Task: estimate the r2SCAN+rVV10 result for the neutral O interstitial in Ru3 Te8 [No. 148] (Ru-rich limit, 33-atom supercell).
Answer: formation energy -0.79 eV

Q: What does AM05 give for Mn1 V3 Zr2 [No. 166]?
A: The density of states within about 0.4 eV of the Fermi level is 1.114 states/eV per atom.

Q: What does r2SCAN+rVV10 give for a (11-20) slab of F6 In1 Mn1 V1 [No. 149] (5.5 Å slab)?
A: The largest spin moment on one atom is 4.295 μB.

Q: What does DFT (PBEsol) give for the neutral Pd vacancy in Pd1 Sc2 Zn5 [No. 11] (32-atom host supercell)?
A: The mean outward shift of the defect site's first shell of neighbours is -0.203 Å and the largest shift of a host atom is 2.138 Å.

Q: What does EV93 give for a Si substitutional on P in Fr4 P2 Zn1 [No. 166] (sublattice concentration 1/8)?
A: The net spin moment of the cell is 1 μB and the largest spin moment on one atom is 0.169 μB.

Task: estimate the r2SCAN+D3(BJ) result for a nanosheet of indium sulphide (In2S3) [No. 8] (number of layers: 2) (remark: doubtful).
Answer: hole mass (harmonic mean over directions) 2.385 m_e

Q: What does r2SCAN meta-GGA give for the neutral Hf vacancy in Hf1 Pd1 Si1 [No. 62] (24-atom host supercell)?
A: The mean outward shift of the defect site's first shell of neighbours is -0.025 Å and the largest shift of a host atom is 0.099 Å.

Task: estimate the HSE06 hybrid DFT result for a (110) slab of Nb1 O4 V1 [No. 15] (8.8 Å slab).
Answer: largest spin moment on one atom 1.625 μB

Q: What does HSE06 hybrid DFT give for an O substitutional on N (site 2 of 4) in In2 N1 P1 [No. 156] (sublattice concentration 1/12)?
A: The calculated gap between filled and empty levels is 0.000 eV.

Q: What does HSE06+D3 give for H3 Nb1 Se6 Ta2 [No. 8]?
A: The bulk modulus is 47 GPa.

Task: estimate the HSE06 hybrid DFT result for P substituting for N in V4In2CN [P-3m1] (1 in 4).
Answer: density of states within about 0.4 eV of the Fermi level 0.500 states/eV per atom

Q: What does DFT (PBEsol) give for a neutral He interstitial in TaMnGa2 [P4/mmm] (32-atom cell)?
A: The density of states within about 0.4 eV of the Fermi level is 0.514 states/eV per atom, the spin polarisation near the Fermi level is -5.64 % and the largest spin moment on one atom is 2.783 μB.